DFT results

We ran DLPNO-CCSD(T)/CBS//B3LYP-D4 plus ωB97M-V/SMD solvation with no outer waters on the formation of [TiCl5(H2O)]⁻ from [TiCl4(H2O)2] and Cl⁻ in water with release of H2O (remark: the same calculation in ωB97M-V/SMD missed its lab check; the method's mean absolute error on like measurements is 9.5 log units) and found that its log10 of the binding constant at 25 °C is 6.9.
When the anation of aqueous [MoCl(H2O)5]²⁺ by Cl⁻ yielding [MoCl2(H2O)4]⁺ + H2O is calculated with ωB97M-V/SMD//B3LYP-D4 with no outer waters (remark: this method missed its lab check; the method's mean absolute error on like measurements is 8.1 log units), the log10 of the binding constant at 25 °C is 11.3 and the standard Gibbs energy of reaction at 25 °C is -64.3 kJ/mol.
When Co(NO3)(H2O)5+ + NO3- = Co(NO3)2(H2O)3 + 2 H2O (in aqueous solution) (ligand, in any protonation state: nitrate) is calculated with PBE0-D3(BJ)/SMD//B3LYP-D4 with no outer waters (remark: the same calculation in ωB97M-V/SMD missed its lab check; the method's mean absolute error on like measurements is 8.8 log units), the log10 of the binding constant at 25 °C is 0.0.
When the aqueous ligand substitution [MnF5(H2O)]²⁻ + F⁻ → [MnF6]³⁻ + H2O is calculated with PBE0-D3(BJ)/SMD//B3LYP-D4 with 12 explicit outer waters (remark: the same calculation in ωB97M-V/SMD missed its lab check; the method's mean absolute error on like measurements is 2.2 log units), the log10 of the binding constant at 25 °C is -5.0.
We ran ωB97M-V/C-PCM//B3LYP-D4 with no outer waters on the solution-phase equilibrium C5H7NO4²⁻ + [Cu(H2O)6]²⁺ ⇌ [Cu(C5H7NO4)(H2O)3]⁰ + 3 H2O (solvent: water) (ligand, in any protonation state: L-glutamate) (remark: the same calculation in ωB97M-V/SMD missed its lab check) and found that its log10 of the binding constant at 25 °C is 31.0.
We ran ωB97M-V/SMD//B3LYP-D4 with no outer waters on the formation of [MnF(H2O)5]²⁺ from [Mn(H2O)6]³⁺ and F⁻ in aqueous solution with release of H2O (remark: this method missed its lab check; the method's mean absolute error on like measurements is 8.1 log units) and found that its log10 of the binding constant at 25 °C is 29.4 and its standard Gibbs energy of reaction at 25 °C is -167.9 kJ/mol.
When the reaction [Fe(CN)3(H2O)3] + CN⁻ ⇌ [Fe(CN)4(H2O)2]⁻ + H2O in aqueous solution (ligand, in any protonation state: cyanide) is calculated with PBE0-D3(BJ)/SMD//B3LYP-D4 with 12 explicit outer waters (remark: the same calculation in ωB97M-V/SMD missed its lab check; the method's mean absolute error on like measurements is 2.2 log units), the log10 of the binding constant at 25 °C is 9.4.
We ran ωB97M-V/SMD//B3LYP-D4 with no outer waters on the aqueous equilibrium [Fe(H2O)6]³⁺ + NO2⁻ ⇌ [Fe(NO2)(H2O)5]²⁺ + H2O (ligand, in any protonation state: nitrite) (remark: this method missed its lab check; the method's mean absolute error on like measurements is 8.1 log units) and found that its log10 of the binding constant at 25 °C is 8.5 and its standard Gibbs energy of reaction at 25 °C is -48.7 kJ/mol.
When the reaction [In(H2O)6]³⁺ + C3H2O4²⁻ ⇌ [In(C3H2O4)(H2O)4]⁺ + 2 H2O in aqueous solution (ligand, in any protonation state: malonate) is calculated with r2SCAN-D4/SMD//B3LYP-D4 with 12 explicit outer waters (remark: the same calculation in ωB97M-V/SMD missed its lab check; the method's mean absolute error on like measurements is 1.9 log units), the log10 of the binding constant at 25 °C is 9.2.
We ran r2SCAN-D4/SMD//B3LYP-D4 with 12 explicit outer waters on the stepwise complex formation [GeF5(H2O)]⁻ + F⁻ ⇌ [GeF6]²⁻ + H2O in water (remark: the same calculation in ωB97M-V/SMD missed its lab check; the method's mean absolute error on like measurements is 1.9 log units) and found that its log10 of the binding constant at 25 °C is 1.6.
We ran ωB97M-V/SMD//B3LYP-D4 with no outer waters on the aqueous equilibrium [ZrF6]²⁻ + F⁻ ⇌ [ZrF7]³⁻ (remark: this method missed its lab check; the method's mean absolute error on like measurements is 8.1 log units) and found that its log10 of the binding constant at 25 °C is -2.1 and its standard Gibbs energy of reaction at 25 °C is 12.2 kJ/mol.
We ran LC-ωPBE-D3(BJ)/SMD//B3LYP-D4 with no outer waters on the solution-phase equilibrium C2H3N3 + [Cd(H2O)7]²⁺ ⇌ [Cd(C2H3N3)(H2O)5]²⁺ + 2 H2O (solvent: water) (ligand, in any protonation state: 1,2,4-triazole) (remark: the same calculation in ωB97M-V/SMD missed its lab check; the method's mean absolute error on like measurements is 8.8 log units) and found that its log10 of the binding constant at 25 °C is 4.0.